When CsRbNp2Cu2S6 (Amm2) is calculated with DFT-LDA (remark: doubtful: it includes the strain energy of another functional's geometry), the enthalpy of mixing ΔH_mix from the Cmcm end members CsNpCuS3 and RbNpCuS3 is 2.558 meV per atom.